Computed values

Calculations on V_As in zinc-blende gallium arsenide (charge 0, spin 1/2, about Cs symmetry, nucleus: As with 4 Ga at 2.44 to 2.51 Å, 5.99 Å from the atom with the most spin, mean of 2 alike) with r2SCAN on HSE06 geometries (remark: this charge is never the stable one) yield a quadrupole coupling constant e²qQ/h of ⁷⁵As of -23.7 MHz and a net spin within the atom's Voronoi cell of 0.026 electrons.